Calculated properties

formula & symmetry & functional & formation energy [eV per atom] \\
\hline
rhombohedral TaScC$_2$ & R-3m & r2SCAN+rVV10 & -0.86 \\